{"compound": "CdNi4Sc", "space_group": "#216", "method": "r2SCAN", "CIE 1976 lightness": 81, "CIELAB a*": 4, "b*": 10, "chroma in the CIE L*a*b* colour space": 11}